Computed values

Ag2PbTe3 (Cm) | DFT (r2SCAN) | D(E) averaged from about 0.4 eV below to about 0.4 eV above EF: 0.413 states/eV per atom
VSn3S6Se2 (P2/m), gallium substituting for tin (site 2 of 3), 1 in 6 | HSE06+D3(BJ) (remark: doubtful: it includes the strain energy of another functional's geometry) | ΔE_sub: 0.46 eV
NbW2Mo2S10 (Cm), free-standing 2D crystal, 2 layers | DFT (LDA) | D(E) averaged from about 0.2 eV below to about 0.2 eV above EF: 0.254 states/eV per atom
Cu2ZnSiS3Te (Cm), (0 1 0) surface, 3.8 Å film | DFT-PBEsol | electron affinity χ: 3.88 eV